{"formula": "interstitial H close to the interface of a nitrided SiO2 layer on 4H-SiC(11-20)", "case": "2.3 Å from interface 1 in a-SiO2, bonded to 1 N for q = +1 and to 1 Si for q = -1", "xc": "HISS", "remark": "one site in one model; its depth differs with its charge; the same calculation in HSE06 missed its lab check", "effective correlation energy U (negative for negative-U behavior), charge state 0 [eV]": -2.25}
{"formula": "As vacancy near the interface of Al2O3 on As-terminated In0.5Ga0.5As(001)", "case": "6.8 Å deep in In0.5Ga0.5As, measured from interface 1 (upper As-terminated (001) face of In0.5Ga0.5As against Al2O3), 2 Ga + 2 In neighbours", "xc": "TASK", "remark": "one site in one model; the same calculation in HSE06 missed its lab check", "effective correlation energy U (negative for negative-U behavior), charge state +2 [eV]": -0.53, "effective correlation energy U (negative for negative-U behavior), charge state +1 [eV]": 1.49, "effective correlation energy U (negative for negative-U behavior), charge state 0 [eV]": 0.03}
{"formula": "near-interfacial V_O in an amorphous La2O3/SiO2 bilayer, both layers amorphous", "case": "within a-La2O3, 2.4 Å beyond interface 1, first shell of 3 La", "xc": "HISS", "remark": "one site in one model; not converged with the cell's size; a broken-symmetry spin state; the same calculation in HSE06 missed its lab check", "effective correlation energy U (negative for negative-U behavior), charge state -1 [eV]": 0.39}
{"formula": "interstitial O near SiO2 on polar GaN faces", "case": "0.2 Å into the GaN from interface 1, the Ga face, (0001), of GaN against SiO2, bonded to 4 Ga at charge +2, bonded to 3 Ga at charge -2", "xc": "HISS", "remark": "one site in one model; includes a wider rearrangement of the stack; the defect moves or rebonds away from this site; its depth differs with its charge; the same calculation in HSE06 missed its lab check", "effective correlation energy U (negative for negative-U behavior), charge state +1 [eV]": 0.34}
{"formula": "V_N near the interfaces of Si3N4 on polar-terminated GaN", "case": "d = 0.8 Å from interface 2 into GaN, (000-1) N-face of GaN abutting Si3N4, NN: 3 Ga + 1 Si", "xc": "HSE06", "remark": "one site in one model; not converged with the cell's size; this method missed its lab check", "effective correlation energy U (negative for negative-U behavior), charge state 0 [eV]": -0.74, "effective correlation energy U (negative for negative-U behavior), charge state -1 [eV]": 1.18, "effective correlation energy U (negative for negative-U behavior), charge state -2 [eV]": 0.19}
{"formula": "O_i near the a-Al2O3/a-InGa3Zn2O8 interface", "case": "inside the amorphous Al2O3 film, 2.4 Å off interface 1, 0 state bonded to 3 aluminum and 1 oxygen, -2 state bonded to 4 aluminum", "xc": "r2SCAN", "remark": "one site in one model; the same calculation in HSE06 missed its lab check", "effective correlation energy U (negative for negative-U behavior), charge state -1 [eV]": -0.18}
{"formula": "germanium vacancy (V_Ge) near the interface of SiO2 with (001)-oriented Si0.5Ge0.5 biaxially strained to match silicon", "case": "6.4 Å deep in Si0.5Ge0.5 from interface 1, site coordinated by 2 Ge and 2 Si", "xc": "HSE06", "remark": "one site in one model; a nearby site is lower; a lower state of another sort isn't counted; this method missed its lab check", "effective correlation energy U (negative for negative-U behavior), charge state 0 [eV]": 0.55, "effective correlation energy U (negative for negative-U behavior), charge state -1 [eV]": 0.31, "effective correlation energy U (negative for negative-U behavior), charge state -2 [eV]": 0.48}
{"formula": "an O vacancy near the interface of SiO2 on the polar faces of Al0.25Ga0.75N", "case": "4.7 Å into the amorphous SiO2 from interface 2, the N face, (000-1), of Al0.25Ga0.75N against SiO2, at a site bonded to 2 Si", "xc": "r2SCAN", "remark": "one site in one model; its rebonding leaves an atom further out short of a bond; the same calculation in HSE06 missed its lab check", "effective correlation energy U (negative for negative-U behavior), charge state +1 [eV]": -1.42}
{"formula": "a Si vacancy near the interface of ZrO2/SiO2 on Si(001)", "case": "7.2 Å into the Si from interface 1, the upper (001) face of Si against SiO2, at a site bonded to 4 Si", "xc": "HISS", "remark": "one site in one model; a nearby site is lower; a lower state of another sort isn't counted; the defect moves or rebonds away from this site; the same calculation in HSE06 missed its lab check", "effective correlation energy U (negative for negative-U behavior), charge state 0 [eV]": 0.10}
{"formula": "V_O near the orthorhombic HfO2(100)/amorphous SiO2 interface", "case": "within a-SiO2, 4.4 Å beyond interface 1, first shell of 2 Si", "xc": "r2SCAN", "remark": "one site in one model; not converged with the cell's size; the same calculation in HSE06 missed its lab check", "effective correlation energy U (negative for negative-U behavior), charge state +1 [eV]": 0.03}
{"formula": "vacant Si site near the boundary between Si3N4 and a Si(111) substrate", "case": "Si side of interface 1, 4.6 Å in, site bound to 4 Si", "xc": "r2SCAN", "remark": "one site in one model; a nearby site is lower; a lower state of another sort isn't counted; the same calculation in HSE06 missed its lab check", "effective correlation energy U (negative for negative-U behavior), charge state +1 [eV]": 0.34, "effective correlation energy U (negative for negative-U behavior), charge state 0 [eV]": 0.72}
{"formula": "H interstitial near the interface between HfO2/SiO2 and Si0.5Ge0.5(001) strained to Si", "case": "depth 1.3 Å into a-SiO2 above interface 1, the upper Si0.5Ge0.5(001) face, Si coordination 1 at charge +1 and 1 at charge -1", "xc": "HISS", "remark": "one site in one model; its rebonding leaves an atom further out short of a bond; not converged with the cell's size; the same calculation in HSE06 missed its lab check", "effective correlation energy U (negative for negative-U behavior), charge state 0 [eV]": -0.21}
{"formula": "interstitial hydrogen near the interface of an Al2O3 layer on In-terminated InP(001)", "case": "0.7 Å into the amorphous Al2O3 from interface 2, the lower cation-terminated (001) face of InP against Al2O3, bonded to 1 O at charge +1, bonded to 1 In at charge -1", "xc": "HSE06", "remark": "one site in one model; includes a wider rearrangement of the stack; the H stays a proton, with its electrons on the stack's own atoms; its depth differs with its charge; this method missed its lab check", "effective correlation energy U (negative for negative-U behavior), charge state 0 [eV]": -1.46}
{"formula": "Cu_i near the a-Al2O3/a-InGaZnO4 interface", "case": "amorphous InGaZnO4 layer, 1.2 Å away from interface 1, bonded to 4 oxygen atom(s) when the charge is +3 and 3 when it is +1", "xc": "TASK", "remark": "one site in one model; not converged with the cell's size", "effective correlation energy U (negative for negative-U behavior), charge state +2 [eV]": 1.87}
{"formula": "O_i near the a-HfO2/a-In2O3 interface", "case": "interface 1, 1.0 Å inside the a-In2O3, the +2 charge state binding to 1 Hf and 2 In, the -2 state to 2 Hf and 2 In", "xc": "r2SCAN", "remark": "one site in one model; the defect moves or rebonds away from this site; not converged with the cell's size; the same calculation in HSE06 missed its lab check", "effective correlation energy U (negative for negative-U behavior), charge state +1 [eV]": -0.68}
{"formula": "Mg_Hf near the a-HfO2/a-InGaZn4O7 interface", "case": "within a-HfO2, 0.7 Å beyond interface 1, first shell of 5 O", "xc": "HISS", "remark": "one site in one model; involves a charge at which the stack's own anions bond to each other; not converged with the cell's size; the same calculation in HSE06 missed its lab check", "effective correlation energy U (negative for negative-U behavior), charge state +1 [eV]": -0.68, "effective correlation energy U (negative for negative-U behavior), charge state -1 [eV]": -0.57}